Simulation summary

* O2 interstitial in melt-quenched amorphous InGaZnO4 (quench rate: 3 K/ps), q = 0, molecular O2 (S = 1), no metal–O bonds: r2SCAN (remark: a learned potential made the glass) bond distance R_O–O 1.210 Å, wavenumber of the highest harmonic normal mode of the defect in a frozen host 1541 cm⁻¹, average Bader effective charge of the O in question -0.06 e
* N migration toward the Al-terminated (110) face of Al3Ta from below, N coverage 1.4 nm⁻², lowest-energy subsurface site (depth ≤ 2.15 Å) → lowest-energy adsorption site: r2SCAN+rVV10 + harmonic transition-state theory on rescaled rev-vdW-DF2 geometries and vibrations (remark: not checked against measurements; a lower route may have been missed) log10 of the rate coefficient in 1/s at 200 °C 4.0, log10 of the rate coefficient in 1/s at 300 °C 5.5, log10 of the rate coefficient in 1/s at 400 °C 6.6
* Si(100)-2×1 slab with one OH on every dimer atom on one side of the row and one H on every dimer atom on the other, reaction O-H* + AlCl3 → O-AlCl2* + HCl (first ligand exchange), lateral cell size 1.18 nm²: rev-vdW-DF2//r2SCAN+rVV10 (remark: not checked against measurements) reactant adsorption energy (negative if bound) -1.91 eV, overall reaction energy ΔE (isolated reactants → isolated products) -1.03 eV, ΔE (separated reactants → adsorbed products, before desorption) -1.54 eV, desorption energy of the gas-phase product 0.51 eV
* gas-phase reaction AlH2(MeCp) → AlH + cyclo[C(CH3)CHCH2CHCH]: ωB97M-V//PBE0-D3(BJ) (remark: not checked against measurements) ΔrH(298 K) 201.5 kJ mol⁻¹
* substitutional Al on the Ru site of the Σ9(221)[1-10] symmetric tilt grain boundary in CsCl-type RuAl, boundary loaded with 1.25 solute atoms per nm²: PBEsol + Landauer transport (remark: the same calculation in r2SCAN missed its lab check on pure metals' clean boundaries; may not be converged) change in specific resistance relative to the clean grain boundary 0.246 fΩ m², AR 1.07 fΩ m², R̄ 59.5 %, Landauer G/A 0.5583 ×10¹⁵ S/m²
* HexSH adsorbed on W(110), with half a layer of O in threefold hollows (2×1), coverage 0.88 per nm², intact: rev-vdW-DF2 (remark: not checked against measurements; at best metastable, as a reacted form is lower in r2SCAN+rVV10) energy of adsorption, negative when adsorption is favorable -1.42 eV
* adsorbate-free amorphous HfO2, reaction Hf* + H(Me2amd)(g) → Hf(Me2amd)* + H* (on O) (Me2amd = N,N'-dimethylacetamidinate) at a top Hf atom (originally bonded to 5 O), A = 1.19 nm² per surface cell: RPBE//r2SCAN+rVV10 (remark: not checked against measurements; one patch of a glass that a learned potential made) reaction energy of ligand uptake -0.79 eV
* gaseous W(NH2)3, name: triamidotungsten: ωB97M-V//ωB97X-D3(BJ) (remark: a ground state's spin is unsure) change in cation energy upon geometry optimization from the neutral structure -1.29 eV
* extra Sr atom in fluorosilicate glass (SiOF) with 7% F, net charge 0, mean of per-cell minimum-energy sites: DD-PBE0 on r2SCAN geometries (remark: not checked against measurements; the glass is a bond-switching model) incorporation energy relative to an isolated Sr atom -1.69 eV
* zinc-blende AlAs (space group F-43m), Zr on Al's site, charge +1, no free-carrier scattering, 1e20 defects/cm³: r2SCAN + T-matrix and Boltzmann transport (remark: this method missed its lab check on dopants that give free carriers; the defect's scattering is probably a little low) phonon heat conductivity at a temperature of 200 K 44.4 W/m-K, phonon heat conductivity at a temperature of 400 K 26.7 W/m-K, phonon heat conductivity at a temperature of 600 K 19.5 W/m-K
* Si2H6_ads + F_ads → SiH3SiH2_ads + HF_ads over MnP-type RhSi(011) with Si termination (cell axes b < a < c): optB88-vdW//rev-vdW-DF2 (remark: not checked against measurements; an adsorbate has partly split) reaction energy with each species adsorbed separately 0.60 eV
* bare Ru(0001) slab, reaction Ti(NMe2)4 → C8H23N4Ti* + H* (by C-H scission; Ti(NMe2)4 = tetrakis(dimethylamido)titanium), slab cell with a surface area of 1.01 nm²: r2SCAN+rVV10 (remark: not checked against measurements) reaction energy to the adsorbed products, relative to the separated reactants -4.35 eV